a-InGaZnO (In:Ga:Zn = 2:1:1), O atom (neighbours Zn at 1.95 Å (which has 4 O), In at 2.22 Å (5 O), In at 2.22 Å (6 O), Zn at 2.34 Å (5 O)), defect-free, quenched sample 4, 1 eV broadening, energy scale calibrated to ZnO's measured peak; LAK with a full core hole on r2SCAN geometries (remark: not checked against measurements; a learned potential made the glass); O K-edge XANES peak height (absolute cross section, peak 1 of 2) 1.21 Mb; peak absorption cross section at the oxygen K edge (2nd peak out of 2) 0.80 Mb
amorphous In-Ga-Zn oxide (In:Ga:Zn = 10:1:1), O atom (neighbours In at 2.07 Å (which has 5 O), In at 2.15 Å (6 O), In at 2.19 Å (6 O)), defect-free, quenched sample 2, 1 eV broadening, energy scale calibrated to ZnO's measured peak; r2SCAN with half a core hole (remark: not checked against measurements; a learned potential made the glass); O K-edge XANES peak height (absolute cross section, peak 1 of 3) 0.99 Mb; peak absorption cross section at the oxygen K edge (2nd peak out of 3) 0.96 Mb; O K-edge XAS peak height (absolute cross section, 3rd of 3 peaks) 0.86 Mb
amorphous oxide of In and Ga in the atomic ratio 3:1, O atom (neighbours In at 2.11 Å (which has 5 O), In at 2.12 Å (6 O), In at 2.21 Å (6 O), In at 2.45 Å (6 O)), defect-free, quenched sample 2, 1 eV broadening, energy scale calibrated to ZnO's measured peak; r2SCAN with a full core hole (remark: not checked against measurements; a learned potential made the glass); O K-edge XANES peak height (absolute cross section, peak 1 of 2) 1.28 Mb; peak absorption cross section at the oxygen K edge (2nd peak out of 2) 1.00 Mb
a-InGaZnO (In:Ga:Zn = 4:1:1), O atom (neighbours In at 2.16 Å (which has 6 O), In at 2.17 Å (6 O), In at 2.25 Å (5 O), In at 2.45 Å (6 O)), defect-free, quenched sample 3, 1 eV broadening, energy scale calibrated to ZnO's measured peak; r2SCAN with half a core hole (remark: not checked against measurements; a learned potential made the glass); O K-edge XANES peak height (absolute cross section, peak 1 of 3) 1.41 Mb; peak absorption cross section at the oxygen K edge (2nd peak out of 3) 0.98 Mb; O K-edge XAS peak height (absolute cross section, 3rd of 3 peaks) 0.42 Mb
a-InGaZnO₄, O atom (neighbours Ga at 2.07 Å (which has 5 O), In at 2.09 Å (5 O), In at 2.13 Å (6 O), Zn at 2.27 Å (5 O)), defect-free, quenched sample 7, rearranged to a lower form, 1 eV broadening, energy scale calibrated to ZnO's measured peak; LAK with a full core hole on r2SCAN geometries (remark: not checked against measurements; a learned potential made the glass); O K-edge XANES peak height (absolute cross section, peak 1 of 2) 0.72 Mb; peak absorption cross section at the oxygen K edge (2nd peak out of 2) 0.83 Mb
amorphous In-Ga-Zn oxide (In:Ga:Zn = 1:3:2), O atom (neighbours Ga at 1.84 Å (which has 4 O), Ga at 1.86 Å (4 O), In at 2.16 Å (6 O)), defect-free, quenched sample 4, 1 eV broadening, energy scale calibrated to ZnO's measured peak; r2SCAN with a full core hole (remark: not checked against measurements; a learned potential made the glass); O K-edge XANES peak height (absolute cross section, peak 1 of 4) 1.10 Mb; peak absorption cross section at the oxygen K edge (2nd peak out of 4) 1.12 Mb; O K-edge XAS peak height (absolute cross section, 3rd of 4 peaks) 0.55 Mb; O K-edge absorption cross section at the 4th of 4 peaks 0.46 Mb
amorphous In-Ga-Zn oxide (In:Ga:Zn = 3:1:1), O atom (neighbours Ga at 1.94 Å (which has 4 O), In at 2.07 Å (4 O), In at 2.19 Å (6 O), In at 2.30 Å (6 O)), defect-free, quenched sample 2, 1 eV broadening, energy scale calibrated to ZnO's measured peak; r2SCAN with half a core hole (remark: not checked against measurements; a learned potential made the glass); O K-edge XANES peak height (absolute cross section, peak 1 of 2) 0.98 Mb; peak absorption cross section at the oxygen K edge (2nd peak out of 2) 1.04 Mb
a-InGaZnO (In:Ga:Zn = 2:2:1), O atom (of a hydroxyl; neighbours Ga at 1.89 Å (which has 4 O), In at 2.17 Å (6 O); H at 0.994 Å; 0.99 Å from the defect) at interstitial H (charge +1; as a hydroxyl; nearest metals Ga at 2.4 Å, In at 2.5 Å, Ga at 2.7 Å, Ga at 2.8 Å and In at 3.2 Å), 1 eV broadening, energy scale calibrated to ZnO's measured peak; r2SCAN with half a core hole (remark: not checked against measurements; a learned potential made the glass); O K-edge XANES peak height (absolute cross section, peak 1 of 2) 0.41 Mb; peak absorption cross section at the oxygen K edge (2nd peak out of 2) 1.56 Mb
a-InGaZnO (In:Ga:Zn = 1:2:1), O atom (neighbours Ga at 1.83 Å (which has 4 O), In at 2.06 Å (5 O), Zn at 2.19 Å (5 O)), defect-free, quenched sample 2, 1 eV broadening, energy scale calibrated to ZnO's measured peak; r2SCAN with a full core hole (remark: not checked against measurements; a learned potential made the glass); O K-edge XANES peak height (absolute cross section, peak 1 of 4) 0.94 Mb; peak absorption cross section at the oxygen K edge (2nd peak out of 4) 0.83 Mb; O K-edge XAS peak height (absolute cross section, 3rd of 4 peaks) 0.66 Mb; O K-edge absorption cross section at the 4th of 4 peaks 0.44 Mb
a-InGaZnO (In:Ga:Zn = 5:1:6), mean spectrum of 32 random O atoms, defect-free, 1 eV broadening, energy scale calibrated to ZnO's measured peak; LAK with a full core hole on r2SCAN geometries (remark: not checked against measurements; a learned potential made the glass); height of the only peak in the O K-edge absorption cross-section 0.89 Mb
amorphous In-Ga-Zn oxide (In:Ga:Zn = 5:1:3), O atom (neighbours Ga at 1.82 Å (which has 4 O), In at 2.08 Å (5 O), In at 2.18 Å (6 O)), defect-free, quenched sample 3, 1 eV broadening, energy scale calibrated to ZnO's measured peak; LAK with a full core hole on r2SCAN geometries (remark: not checked against measurements; a learned potential made the glass); O K-edge XANES peak height (absolute cross section, peak 1 of 4) 0.94 Mb; peak absorption cross section at the oxygen K edge (2nd peak out of 4) 0.65 Mb; O K-edge XAS peak height (absolute cross section, 3rd of 4 peaks) 0.57 Mb; O K-edge absorption cross section at the 4th of 4 peaks 0.47 Mb
a-InGaZnO (In:Ga:Zn = 2:1:2), O atom (neighbours Ga at 1.90 Å (which has 4 O), Zn at 1.97 Å (4 O), Zn at 2.00 Å (4 O), Zn at 2.13 Å (5 O)), defect-free, quenched sample 3, 1 eV broadening, energy scale calibrated to ZnO's measured peak; r2SCAN with half a core hole (remark: not checked against measurements; a learned potential made the glass); O K-edge XANES peak height (absolute cross section, peak 1 of 2) 1.29 Mb; peak absorption cross section at the oxygen K edge (2nd peak out of 2) 1.17 Mb
amorphous In-Ga-Zn oxide (In:Ga:Zn = 1:1:2), O atom (of a hydroxyl; neighbours Zn at 1.98 Å (which has 4 O), In at 2.19 Å (5 O), In at 2.53 Å (6 O); H at 0.970 Å; 0.97 Å from the defect) at interstitial H (charge +1; as a hydroxyl; nearest metals Zn at 2.3 Å, In at 2.6 Å, In at 2.8 Å, Ga at 2.8 Å and Zn at 3.3 Å), 1 eV broadening, energy scale calibrated to ZnO's measured peak; r2SCAN with half a core hole (remark: not checked against measurements; a learned potential made the glass); O K-edge XANES peak height (absolute cross section, peak 1 of 3) 1.29 Mb; peak absorption cross section at the oxygen K edge (2nd peak out of 3) 1.07 Mb; O K-edge XAS peak height (absolute cross section, 3rd of 3 peaks) 0.62 Mb
amorphous oxide of In and Zn in the atomic ratio 1:3, O atom (neighbours Zn at 1.92 Å (which has 4 O), Zn at 2.01 Å (4 O), Zn at 2.04 Å (4 O), In at 2.09 Å (6 O)), defect-free, quenched sample 3, 1 eV broadening, energy scale calibrated to ZnO's measured peak; LAK with a full core hole on r2SCAN geometries (remark: not checked against measurements; a learned potential made the glass); O K-edge XANES peak height (absolute cross section, peak 1 of 3) 0.85 Mb; peak absorption cross section at the oxygen K edge (2nd peak out of 3) 0.81 Mb; O K-edge XAS peak height (absolute cross section, 3rd of 3 peaks) 0.74 Mb
a-In₂O₃, O atom (neighbours In at 2.07 Å (which has 4 O), In at 2.13 Å (4 O), In at 2.26 Å (5 O), In at 2.29 Å (5 O); 3.95 Å from the defect) at an O vacancy (charge +2; the missing O was bonded to 4 In; nearest metals In at 2.2 Å, In at 2.3 Å, In at 2.3 Å, In at 2.7 Å and In at 3.6 Å), 1 eV broadening, energy scale calibrated to ZnO's measured peak; r2SCAN with a full core hole (remark: not checked against measurements; a learned potential made the glass; includes a lasting rearrangement of the glass); O K-edge XANES peak height (absolute cross section, peak 1 of 2) 1.26 Mb; peak absorption cross section at the oxygen K edge (2nd peak out of 2) 0.85 Mb
amorphous In-Ga-Zn oxide (In:Ga:Zn = 3:1:2), O atom (of a hydroxyl; neighbours In at 2.20 Å (which has 6 O), In at 2.23 Å (6 O), In at 2.27 Å (5 O); H at 0.999 Å; 1.0 Å from the defect) at interstitial H (charge +1; as a hydroxyl; nearest metals In at 2.6 Å, In at 2.6 Å, In at 2.7 Å, Ga at 2.8 Å and Ga at 2.9 Å), 1 eV broadening, energy scale calibrated to ZnO's measured peak; r2SCAN with a full core hole (remark: not checked against measurements; a learned potential made the glass); O K-edge XANES peak height (absolute cross section, peak 1 of 2) 0.67 Mb; peak absorption cross section at the oxygen K edge (2nd peak out of 2) 1.60 Mb
amorphous oxide of In and Ga in the atomic ratio 1:1, mean spectrum of 8 random O atoms, defect-free, quenched sample 1, 1 eV broadening, energy scale calibrated to ZnO's measured peak; LAK with a full core hole on r2SCAN geometries (remark: not checked against measurements; a learned potential made the glass); O K-edge XANES peak height (absolute cross section, peak 1 of 2) 0.89 Mb; peak absorption cross section at the oxygen K edge (2nd peak out of 2) 0.67 Mb
a-Ga₂O₃, O atom (neighbours Ga at 1.85 Å (which has 5 O), Ga at 1.85 Å (5 O), Ga at 1.96 Å (5 O)), defect-free, quenched sample 2, 1 eV broadening, energy scale calibrated to ZnO's measured peak; LAK with a full core hole on r2SCAN geometries (remark: not checked against measurements; a learned potential made the glass); O K-edge XANES peak height (absolute cross section, peak 1 of 3) 1.10 Mb; peak absorption cross section at the oxygen K edge (2nd peak out of 3) 0.73 Mb; O K-edge XAS peak height (absolute cross section, 3rd of 3 peaks) 0.47 Mb
a-InGaZnO (In:Ga:Zn = 1:3:6), O atom (neighbours Zn at 1.92 Å (which has 4 O), Zn at 1.94 Å (5 O), In at 2.08 Å (5 O)), defect-free, quenched sample 2, 1 eV broadening, energy scale calibrated to ZnO's measured peak; r2SCAN with half a core hole (remark: not checked against measurements; a learned potential made the glass); height of the only peak in the O K-edge absorption cross-section 1.21 Mb
a-InGaZnO (In:Ga:Zn = 1:1:4), O atom (of a hydroxyl; neighbours Zn at 1.98 Å (which has 4 O), In at 2.06 Å (5 O); H at 0.985 Å; 0.99 Å from the defect) at interstitial H (charge +1; as a hydroxyl; nearest metals Zn at 2.3 Å, Ga at 2.5 Å, Zn at 2.5 Å, In at 2.6 Å and Zn at 2.9 Å), 1 eV broadening, energy scale calibrated to ZnO's measured peak; LAK with a full core hole on r2SCAN geometries (remark: not checked against measurements; a learned potential made the glass; includes a lasting rearrangement of the glass); O K-edge XANES peak height (absolute cross section, peak 1 of 2) 0.92 Mb; peak absorption cross section at the oxygen K edge (2nd peak out of 2) 1.15 Mb